Simulation summary

Calculations on the magnesium iron hydride Mg3Fe2H14 (P-4, tetragonal) with r2SCAN meta-GGA yield an energy of formation of -0.16 eV per atom.

With HSEsol, we obtain for Cs2TeO4 (Pnma) a calculated least direct gap of 4.98 eV, a calculated band gap with spin-orbit coupling of 4.98 eV, a density of 4.66 g/cm³ and an energy above competing phases of -94 meV/atom.

Calculations on the barium zinc chloride Ba2ZnCl6 (P21/c, monoclinic) with HSE06 hybrid DFT yield a calculated least direct gap of 6.07 eV.

Calculations on S2O2Cl5 (P1) with r2SCAN+D4 yield an energy of formation of -0.50 eV per atom.

With r2SCAN meta-GGA, we obtain for lautite (CuAsS) an energy given off on taking up O2 of 4.11 eV per molecule and a mass that the first step takes up as O2 of 10.9 %.

Calculations on TlGa2ClF6 (Cm, monoclinic) with r2SCAN meta-GGA yield an energy of formation of -2.53 eV per atom.

Calculations on the mercury gold sulfide HgAu2S2 (C2/c, monoclinic) with r2SCAN+rVV10 yield a volume of 24.5 Å³ per atom.

With r2SCAN+rVV10, we obtain for the strontium rhodium phosphide SrRhP (P63/mmc, hexagonal) a volume of 21.2 Å³ per atom.

With PBEsol+U+V, we obtain for the sodium ruthenium tantalum oxide Na2RuTaO6 (P21/c, monoclinic) (element: Ru) a mean U by linear response of 5.69 eV, a mean V to the ligands by linear response of 1.58 eV and a d share of the valence-band top by PBEsol+U+V of 14 %.

Calculations on Sr4N2IBr (R-3m) with r2SCAN+rVV10 yield a volume of 25.4 Å³ per atom.

Calculations on GdTaOs2 (Fm-3m) with r2SCAN meta-GGA (remark: the magnetic order is undecided) yield a largest atomic moment of 7.00 μB, a magnetisation of 1.16 T, a size of the spin polarisation at Fermi level of 3 % and a lead of parallel spins over the best other order of 3.6 meV per magnetic atom.

With DFT-LDA, we obtain for YSbO4 (P2/c, monoclinic) a volume of 12.1 Å³ per atom.

With r2SCAN meta-GGA, we obtain for LaIr4Sn12 (Im-3) a calculated band gap of 0.00 eV.

Calculations on the nickel manganese fluoride NiMnF4 (Cmmm, orthorhombic) with GGA-PBE yield a net moment of 0.50 μB per atom.

With r2SCAN meta-GGA, we obtain for the barium lanthanum copper oxide Ba2La3Cu4O10 (I4mm, tetragonal) an energy of formation of -2.37 eV per atom.

Calculations on Na2S (P63/mmc) with HSE06 hybrid DFT yield a calculated least direct gap of 2.74 eV, a density of 2.13 g/cm³ and an energy above competing phases of 106 meV/atom. In experiments on Na2S (cubic, Fm-3m), the density is 1.856 g/cm³ (287 K).

With r2SCAN+D3, we obtain for Mg(OH)2·H2O (P1, triclinic) a calculated least direct gap of 5.00 eV.

With r2SCAN with spin-orbit coupling in second variation, we obtain for KCrMoF7 (Cm) an orbital moment of the most magnetic atom in r2SCAN of -0.028 μB.

With r2SCAN+rVV10, we obtain for the barium palladium indium fluoride BaPd2InF (P4/nmm, tetragonal) a net moment of 0.00 μB per atom.

With HSE06 hybrid DFT, we obtain for NaTm(SO4)2 (P21/m, monoclinic) (remark: 4f levels left out) a calculated band gap of 7.85 eV.

Calculations on the nickel aluminum oxide Ni2Al2O5 (C2/m, monoclinic) with r2SCAN+U yield a calculated least direct gap of 3.69 eV.

With the RPA on formation and cohesion (on PBEsol's orbitals), we obtain for the lithium gallium silicide Li7GaSi2 (R-3m, rhombohedral) a cohesive energy by the RPA of 2.45 eV per atom and a formation energy by the RPA of -0.29 eV per atom.

Calculations on the tungsten palladium silicide W5Pd4Si4 (I4/m, tetragonal) with GGA-PBE yield a net moment of 0.00 μB per atom.

Calculations on the V-Pd-Hg compound V6PdHg (Pm-3, cubic) (double counting: fixed, kelvin: 600) with PBEsol+DMFT at 600 K with a fixed double counting, paramagnetic yield a paramagnet's gap by DMFT of 0.0 eV, a mass enhancement by DMFT of 1.5, an electronic heat capacity coefficient γ by DMFT, per formula unit of 69.0 mJ/(mol K²), a paramagnet's largest lasting local moment along one axis by DMFT of 0.5 μB and a largest instantaneous local moment along one axis by DMFT of 2.02 μB.